Relaxed structures from a DFT study of the gas-phase ligand exchange Ir(hfac)(CO)2 + Al(CH3)3 → Ir(CH3)(CO)2 + Al(hfac)(CH3)2; hfac: hexafluoroacetylacetonate

They can include metastable forms and fragments. Learned potentials proposed many of the starting structures.

The products' complex (1 Al, 10 C, 6 F, 10 H, 1 Ir and 4 O atoms, singlet), relaxed in ωB97X-D3(BJ):
32
pbc="F F F"
Ir 1.646 1.279 0.67
C 1.059 0.229 2.161
O 0.684 -0.456 2.998
C 0.562 2.824 1.025
O -0.135 3.718 1.156
O -1.464 0.683 -0.468
C -2.265 0.12 0.327
C -2.109 -1.144 0.908
H -2.863 -1.533 1.586
C -1.001 -1.924 0.565
O -0.053 -1.588 -0.199
C -0.871 -3.361 1.117
F 0.329 -3.531 1.68
F -0.999 -4.239 0.111
F -1.811 -3.632 2.033
C -3.516 0.966 0.65
F -4.377 0.309 1.441
F -3.144 2.09 1.277
F -4.152 1.297 -0.48
Al 0.289 0.121 -0.871
C 2.812 -0.37 0.004
H 3.843 -0.003 0.172
H 2.697 -1.313 0.558
H 2.77 -0.611 -1.072
C 2.414 2.281 -1.02
H 1.771 3.046 -1.483
H 3.299 2.816 -0.617
H 2.777 1.616 -1.818
C 0.434 0.079 -2.801
H 1.397 -0.335 -3.142
H -0.369 -0.531 -3.247
H 0.35 1.095 -3.219
